Simulation summary

1. amorphous oxide with a metal composition of In:Ga:Zn = 2:1:3, O atom (bonded to 3 In and 1 Zn; 2.82 Å from the defect) at an O vacancy (charge 0; the missing O was bonded to 2 In, 1 Ga and 1 Zn; nearest metals In at 1.7 Å, Zn at 1.9 Å, Ga at 2.1 Å, In at 2.7 Å and Zn at 3.7 Å): LAK on r2SCAN geometries (remark: such values missed their lab check; a learned potential made the glass) ¹⁷O QCC (C_Q) 4.45 MHz
2. amorphous oxide with a metal composition of In:Ga:Zn = 2:3:1, O atom (bonded to 1 In, 1 Ga and 1 Zn; 2.01 Å from the defect) at an O vacancy (charge +2; the missing O was bonded to 3 In; nearest metals In at 2.2 Å, In at 2.4 Å, In at 2.7 Å, Ga at 2.8 Å and Zn at 3.3 Å): HSE06 on r2SCAN geometries (remark: such values missed their lab check; a learned potential made the glass; the sign means little, as η is near 1) ¹⁷O QCC (C_Q) 3.68 MHz